crystal; theory; remark; result
Bi2O2Se(101) with a Mg2Ge(111) overlayer; r2SCAN+rVV10; -; "interface separation energy 1.14 J/m²; shortest nearest-neighbour distance across the interface 1.97 Å; interface dipole -0.198 eV"
P-3m1 Ta2C(10-10) on R-3c Ga2O3(10-11); r2SCAN+rVV10; this method failed a lab check: work of separation; interface separation energy 3.59 J/m²
ZnCN2(110) with an Au(111) overlayer; r2SCAN+rVV10; this method failed a lab check: work of separation; interface separation energy 0.693 J/m²
TaRuSb(100) with a Pt(100) overlayer; r2SCAN+rVV10; this method failed a lab check: work of separation; interface separation energy 4.43 J/m²
Sr2Si(001) with an YMg(100) overlayer; r2SCAN+rVV10; this method failed a lab check: work of separation; interface separation energy 1.13 J/m²
P-3m1 SrMg2Sb2(0001) on Pnma SrHfO3(010); r2SCAN+rVV10; -; "interface separation energy 1.29 J/m²; shortest nearest-neighbour distance across the interface 2.05 Å; interface dipole 1.40 eV"
Fm-3m KI(100) on P42/mcm AgTaF6(001); r2SCAN+rVV10; -; "interface separation energy 0.509 J/m²; shortest nearest-neighbour distance across the interface 2.63 Å; interface dipole -0.384 eV"
Sb2Se3(101) with an YSF(10-10) overlayer; r2SCAN+rVV10; -; "interface separation energy 0.462 J/m²; shortest nearest-neighbour distance across the interface 2.73 Å; interface dipole -0.0455 eV"
tetragonal BaTiO3(100) with a LuPO4(110) overlayer; r2SCAN+rVV10; -; "interface separation energy 0.900 J/m²; shortest nearest-neighbour distance across the interface 2.08 Å; interface dipole 0.597 eV"
YB2(11-20) with a Pt2Si(112) overlayer; r2SCAN+rVV10; -; "interface separation energy 3.58 J/m²; shortest nearest-neighbour distance across the interface 2.17 Å; contact potential 2.31 eV"
rhombohedral Al2O3(0001) with an As2S3(010) overlayer; r2SCAN+rVV10; -; "interface separation energy 0.498 J/m²; shortest nearest-neighbour distance across the interface 2.45 Å; interface dipole -1.06 eV"
In(101)/orthorhombic perovskite-structured CaZrO3(001); r2SCAN+rVV10; this method failed a lab check: a work of adhesion's change between two substrates; "work of interfacial separation per unit area 0.730 J/m²; effective work of adhesion min(W_sep, 2γ_metal) 0.728 J/m²; wetting angle θ 65.8 degrees"